DFT results

crystal  case  theory  remark  lower limit of log10 r_uptake(Cu(111)) − log10 r_uptake(Al₂O₃) at 150 °C  lower limit of log10 r_uptake(Cu(111)) − log10 r_uptake(Al₂O₃) at 350 °C  upper bound for the uptake rate on Cu(111) relative to that on Al₂O₃, as log10, at 150 °C  upper bound for the uptake rate on Cu(111) relative to that on Al₂O₃, as log10, at 350 °C
bare Cu(111) versus amorphous Al2O3 with 7.2 OH per nm²  initial uptake of HfCl4 after the inhibitor 3-hexyne (100 Pa; a layer with a one-molecule gap in each cell wherever it stays), precursor at 10 Pa  transition-state theory on rev-vdW-DF2//r2SCAN+rVV10 (no better than guessing on published processes)  this method missed its lab check on sticking probabilities; first steps on ideal surfaces, not a film's selectivity; one patch of a glass that a learned potential made; the limits are for a further step that takes 1 s or no time; the slab has a lower form; this approach missed its lab check on selectivity; uptake on Al2O3 may be too high  -8.8  -11.1  0.0  -0.1